Calculated properties

MgSc₂Al, (110)-cut slab, around 7 Å in thickness / DFT (PBE) (remark: doubtful: the cell isn't fully relaxed) / mean density of states in a window of roughly ±0.2 eV centred on EF: 0.987 states/eV per atom
1T-tantalum(IV) sulfide, two-dimensional crystal, 1 monolayer / DFT (PBEsol) / mean density of states in a window of roughly ±0.2 eV centred on EF: 0.497 states/eV per atom
TiN (titanium mononitride) (space group P6₃/mmc, hexagonal), (101̄0) slab, 7.6 Å thin film / r2SCAN meta-GGA / mean density of states in a window of roughly ±0.2 eV centred on EF: 0.349 states/eV per atom
TaWN₂ (space group P6̄m2, hexagonal), (112̄0) slab, 7.3 Å thin film / r2SCAN+SOC / mean density of states in a window of roughly ±0.2 eV centred on EF: 0.442 states/eV per atom
TiTaGeSi₃ (space group C2, monoclinic), (100) slab, 4.3 Å thin film / DFT (PBE) / mean density of states in a window of roughly ±0.2 eV centred on EF: 0.495 states/eV per atom
MnP-type PtGe (space group Pnma) / DFT-LDA / mean density of states in a window of roughly ±0.2 eV centred on EF: 0.258 states/eV per atom
InSn (space group C2/m, monoclinic), (010) slab, 5.1 Å thin film / DFT (PBEsol) (remark: doubtful) / mean density of states in a window of roughly ±0.2 eV centred on EF: 0.453 states/eV per atom
MoGeSi (space group Pmn2₁, orthorhombic), (100) slab, 5.0 Å thin film / DFT (PBE) / mean density of states in a window of roughly ±0.2 eV centred on EF: 0.589 states/eV per atom
YB₂C₂ (space group P4/mbm, tetragonal), (101) slab, 7.3 Å thin film / DFT (PBEsol) / mean density of states in a window of roughly ±0.2 eV centred on EF: 0.258 states/eV per atom
TiNbCN (space group P4/mmm, tetragonal), (110) slab, 6.6 Å thin film / DFT (PBE) / mean density of states in a window of roughly ±0.2 eV centred on EF: 0.409 states/eV per atom
La₂GaAl₂As (space group Imm2, orthorhombic), (010) slab, 6.5 Å thin film / DFT (PBEsol) / mean density of states in a window of roughly ±0.2 eV centred on EF: 0.621 states/eV per atom
CoNiSi₄ (space group P4/mmm, tetragonal) / DFT (PBE) / mean density of states in a window of roughly ±0.2 eV centred on EF: 0.198 states/eV per atom
rock-salt YSe (space group Fm-3m), (001) surface, 17.1 Å film / DFT (PBEsol) / mean density of states in a window of roughly ±0.2 eV centred on EF: 0.459 states/eV per atom
marcasite iron ditelluride (space group Pnnm, orthorhombic), (001) slab, 9.6 Å thin film / DFT (PBEsol) (remark: doubtful) / mean density of states in a window of roughly ±0.2 eV centred on EF: 0.860 states/eV per atom
CoNi₂Al₃ (space group P3̄m1, trigonal), (101̄0) slab, 7.0 Å thin film / DFT (PBE) / mean density of states in a window of roughly ±0.2 eV centred on EF: 0.587 states/eV per atom
ordered W₀.₅Mo₀.₅Te₂ (space group Pmn2₁, orthorhombic), two-dimensional crystal, N = 4 layers / PBE+D3(BJ) / mean density of states in a window of roughly ±0.2 eV centred on EF: 0.259 states/eV per atom